r2SCAN + spin-orbit coupling run on rhombohedral ScAgSeS (R3m) finished: σaa/τ at zero doping and T = 900 K = 0.0055 ×10¹⁸ per Ω m s, relaxation-time-normalized electrical conductivity of the undoped crystal parallel to the c axis at 900 K = 0.0033 ×10¹⁸ per Ω m s
r²SCAN run on rhombohedral Ga2BaAs2O7 (R32) (remark: signs depend on the cell's orientation) finished: purely electronic Pockels coefficient r11 = 0.90 pm/V, purely electronic Pockels coefficient r41 = 0.00 pm/V
r²SCAN run on rhombohedral gold scandium oxide AuScO2 (R-3m) finished: Au c-axis RMS displacement at 298 K = 0.069 Å, u_rms of Au perpendicular to c at 298 K = 0.100 Å, Sc c-axis RMS displacement at 298 K = 0.107 Å, u_rms of Sc perpendicular to c at 298 K = 0.066 Å, O c-axis RMS displacement at 298 K = 0.074 Å, u_rms of O perpendicular to c at 298 K = 0.082 Å
r²SCAN run on cubic Zn4SeS3 (P-43m), temp. 300 K finished: cubic anharmonicity of the forces at classical thermal amplitudes as a percentage of the harmonic term = 21, percentage contribution of four-phonon processes to the scattering of heat-carrying phonons = 15, percentage of lattice thermal conductivity from wave-like tunnelling = 1
r2SCAN + spin-orbit coupling run on trigonal silver zinc aluminum fluoride AgZnAlF6 (P-31c), n-type carriers finished: thermoelectric power at 600 K and a carrier density of 1e+18 cm⁻³ = -502 μV/K, thermoelectric power at 600 K and a carrier density of 1e+19 cm⁻³ = -306 μV/K, thermoelectric power at 600 K and a carrier density of 1e+20 cm⁻³ = -133 μV/K
r²SCAN run on Cs2NaAsO4 (P21/m) finished: E_form = -1.88 eV atom⁻¹
r2SCAN+rVV10 run on HgZn2Se3 (Cc), at 300 K finished: κL,a = 1.5 W/(m·K), κ_lat (b axis) = 1.2 W/(m·K), lattice thermal conductivity along the c axis = 1.7 W/(m·K)
r2SCAN+rVV10 run on trigonal Bi2Sr5Te2S6 (P-3m1), temp. 300 K finished: lattice thermal conductivity κL of an individual 100 nm crystallite along the a axis = 2.6 W/(m·K), intragrain lattice thermal conductivity along b for a grain size of 100 nm = 2.6 W/(m·K), single-grain lattice thermal conductivity κl (c axis, 100 nm grain) = 0.39 W/(m·K)
r2SCAN + spin-orbit coupling run on monoclinic SnTeSe4 (P2/m) (remark: The undoped crystal's own electrons and holes change the coefficient by 10 μV/K or more up to 10²⁰ per cm³ at 300 K, up to 10²⁰ at 600 K and up to 10²¹ at 900 K, and the second set's often at heavier doping and lower temperature too. Those values hang on the overlap, and on giving electrons and holes the same relaxation time. r2SCAN can close a real gap. HSE06 gives these bands a gap of 0.22 eV) finished: intrinsic Seebeck coefficient at 300 K = 51 μV/K, intrinsic Seebeck coefficient at 600 K = 52 μV/K, intrinsic Seebeck coefficient at 900 K = 39 μV/K
r²SCAN run on orthorhombic strontium niobium nitride Sr5NbN5 (Pbcm), temp. 600 K finished: phononic part of the thermal conductivity = 1.5 W/(m·K), lattice contribution to thermal conductivity in the isotopically pure limit = 1.6 W/(m·K), lattice thermal conductivity at a grain size of 100 nm = 1.4 W/(m·K), lattice thermal diffusivity αL = 0.75 mm²/s, isochoric heat capacity Cv = 2.07 MJ/(m³ K), anharmonic phonon line width in % of frequency (heat-capacity-weighted average) = 5.8
r²SCAN run on ZrS2 (P21/m), at 600 K finished: phonon frequency below which 50% of the heat is carried = 72 cm-1, phonon frequency below which 90% of the heat is carried = 168 cm-1
r²SCAN run on C-type Tm2Si2O7, temp. 600 K finished: cubic anharmonicity of the forces at classical thermal amplitudes as a percentage of the harmonic term = 19, percentage contribution of four-phonon processes to the scattering of heat-carrying phonons = 19, percentage of lattice thermal conductivity from wave-like tunnelling = 10